Calculated properties

The (001) surface of Ba3RuO7 (space group P4/mbm, No. 127) (outermost layer a half-occupied layer of O, subsurface BaRuO2 and, on the other side, outermost layer a half-occupied layer of O, subsurface Ba2O) was studied in r²SCAN, where its mean surface excess energy per unit area equals 0.56 J/m2 and its directionally averaged mean tensile surface stress f equals 0.4 N/m.